Computed values

Crystal; Symmetry; Theory; Compression modulus [GPa]; measured
YFe5B2; Immm; r2SCAN meta-GGA; 169; -
PdNb3S6; P6322; r2SCAN meta-GGA; 82; -
Mn5(TeO3)4Cl2; P21/c; r2SCAN+U+rVV10; 41; -
GaAlSb2; P-4m2; r2SCAN meta-GGA; 55; -
GaP; -; r2SCAN+rVV10; 90; bulk modulus 87.4 GPa (zincblende, EXAFS)
LaAsP4; P21/m; r2SCAN+D4; 60; -
ScTaC; Pmmn; r2SCAN meta-GGA; 135; -
Ag2ZnMnO4; P2/m; r2SCAN+U; 147; -
CdZn4S5; Imm2; r2SCAN meta-GGA; 74; -
RbYMnWO6; P21; r2SCAN+U; 70; -
Y2PdSn; Fm-3m; r2SCAN+rVV10; 84; -
Sn3Se4; C2/m; r2SCAN+rVV10; 38; -
MgFeGe2O6; C2/c; r2SCAN+U; 121; -
Th2AlSi2; Immm; r2SCAN meta-GGA; 99; -
HfVGe; I4/mmm; r2SCAN meta-GGA; 142; -
Ni5InAs; P4/mmm; r2SCAN meta-GGA; 175; -